Crystal  Space group  Method  V/N [A^3/atom]
Ni7Zn  Fm-3m, #225  PBEsol  10.6